At the r2SCAN level, intermetallic HfNiCu (Cmcm, No. 63) (remark: metallic, and in good metals electrons carry most of the heat) shows a Pugh's ductility index (B/G) of 2.49, a v_l of 4.73 km/s, a shear wave velocity of 2.42 km/s, an average sound speed v_avg of 2.71 km/s, a Debye temperature of 332 K and a κ_min of 0.90 W/mK.
At the r2SCAN level, Co₇B₃ (cobalt boride) (P6₃mc, No. 186) (remark: metallic, and in good metals electrons carry most of the heat) shows a Pugh's ductility index (B/G) of 2.26, a v_l of 6.98 km/s, a shear wave velocity of 3.68 km/s, an average sound speed v_avg of 4.11 km/s, a Debye temperature of 589 K and a κ_min of 1.8 W/mK.
At the r2SCAN level, intermetallic SrNi₄Cu₈ (I4/mmm, No. 139) (remark: metallic, and in good metals electrons carry most of the heat) shows a Pugh's ductility index (B/G) of 2.48, a v_l of 4.91 km/s, a shear wave velocity of 2.51 km/s, an average sound speed v_avg of 2.81 km/s, a Debye temperature of 357 K and a κ_min of 1.0 W/mK.
According to r2SCAN, intermetallic ScZrAl (I4mm, No. 107) (remark: metallic, and in good metals electrons carry most of the heat) has a Pugh's ductility index (B/G) of 1.99, a v_l of 5.81 km/s, a shear wave velocity of 3.19 km/s, an average sound speed v_avg of 3.55 km/s, a Debye temperature of 384 K and a κ_min of 0.89 W/mK.
At the r2SCAN level, BaSrZn₂Si₂ (barium strontium zinc silicide) (P3̄m1, No. 164) (remark: metallic, and in good metals electrons carry most of the heat) shows a Pugh's ductility index (B/G) of 1.33, a v_l of 4.79 km/s, a shear wave velocity of 2.94 km/s, an average sound speed v_avg of 3.24 km/s, a Debye temperature of 328 K and a κ_min of 0.69 W/mK.
At the r2SCAN level, Mg2ZrIn3 (Cmmm) (remark: metallic, and in good metals electrons carry most of the heat) shows a Pugh's ductility index (B/G) of 1.58, a v_l of 4.54 km/s, a shear wave velocity of 2.66 km/s, an average sound speed v_avg of 2.95 km/s, a Debye temperature of 315 K and a κ_min of 0.70 W/mK.
According to r2SCAN, intermetallic TiRh₃Ga₂ (Cmmm, No. 65) (remark: metallic, and in good metals electrons carry most of the heat) has a Pugh's ductility index (B/G) of 3.10, a v_l of 5.54 km/s, a shear wave velocity of 2.63 km/s, an average sound speed v_avg of 2.96 km/s, a Debye temperature of 366 K and a κ_min of 1.0 W/mK.
According to r2SCAN+rVV10, SrAu2S2 (I41/amd) has a Pugh's ductility index (B/G) of 3.10, a v_l of 2.95 km/s, a shear wave velocity of 1.40 km/s, an average sound speed v_avg of 1.58 km/s, a Debye temperature of 163 K and a κ_min of 0.39 W/mK.
According to r2SCAN, Ni2Pd3Pt (C2/m) (remark: metallic, and in good metals electrons carry most of the heat) has a Pugh's ductility index (B/G) of 2.72, a v_l of 4.71 km/s, a shear wave velocity of 2.34 km/s, an average sound speed v_avg of 2.63 km/s, a Debye temperature of 326 K and a κ_min of 0.91 W/mK.
At the r2SCAN level, HgCr₂Se₄ (mercury chromium selenide) (Fd3̄m, No. 227) shows a Pugh's ductility index (B/G) of 2.66, a v_l of 4.09 km/s, a shear wave velocity of 2.05 km/s, an average sound speed v_avg of 2.29 km/s, a Debye temperature of 241 K and a κ_min of 0.57 W/mK. In the lab, it shows a Debye temperature of 540 K (spinel, high temperature range).
At the r2SCAN level, intermetallic Hf₂Rh₃Ir₃ (Pmmm, No. 47) (remark: metallic, and in good metals electrons carry most of the heat) shows a Pugh's ductility index (B/G) of 1.83, a v_l of 5.23 km/s, a shear wave velocity of 2.94 km/s, an average sound speed v_avg of 3.27 km/s, a Debye temperature of 394 K and a κ_min of 1.0 W/mK.
At the r2SCAN level, MnPt6Ge (P4/mmm) (remark: metallic, and in good metals electrons carry most of the heat) shows a Pugh's ductility index (B/G) of 3.10, a v_l of 4.26 km/s, a shear wave velocity of 2.02 km/s, an average sound speed v_avg of 2.27 km/s, a Debye temperature of 274 K and a κ_min of 0.76 W/mK.